When a chromium substitutional on hafnium in monoclinic HfO₂ (net spin 1 μB at charge +1 and 2 μB at charge 0) is calculated with HISS (remark: the host also self-traps holes; such values missed their lab check), the vertical photoionization energy (hole release from charge +1) is 2.20 eV.